DFT results

Within r2SCAN+rVV10, polar orthorhombic (Pca21) ZrO2 (stress-free) is found to have an effective coordination number of Zr of 6.8, a mean bond length of Zr of 2.147 Å, an effective coordination number of O of 3.4 and a mean bond length of O of 2.145 Å.

Within r2SCAN+rVV10, polar orthorhombic (Pca21) ZrO2 with uncompensated vacancies on 1.56% of the O sites ((111) film at -2% biaxial strain, Zr32O63 cell) is found to have an effective coordination number of Zr of 6.7, a mean bond length of Zr of 2.131 Å, an effective coordination number of O of 3.4 and a mean bond length of O of 2.130 Å.

Within r2SCAN+rVV10, the 4-formula-unit SrTiO3 perovskite supercell with 1 Zr substituted for Ti ((001)-oriented film, in-plane lattice parameters fixed to those of LaNiO3, space group P4) (remark: not checked against measurements; for one orientation of the dopants) is found to have an effective coordination number of Zr of 5.9, a largest displacement of Zr from its ideal site of 0.05 Å, a mean bond length of Ti of 1.918 Å, a shortest bond of Ti of 1.838 Å, an effective coordination number of Ti of 5.5 and a largest displacement of Ti from its ideal site of 0.20 Å.

Within r2SCAN+rVV10, N-doped monoclinic ZrO2 (P21/c) with N on 3.12% of anion sites and charge-compensating vacancies on 1.56% of O sites (pseudomorphic to the polar phase's (111) plane biaxially strained by 0%, adopting its own minimum-energy orientation, Zr32O61N2 cell) (remark: the monoclinic phase is strongly distorted) is found to have an effective coordination number of Zr of 6.2, a mean bond length of Zr of 2.134 Å, an effective coordination number of N of 3.6, a mean bond length of N of 2.146 Å, an effective coordination number of O of 3.2 and a mean bond length of O of 2.136 Å.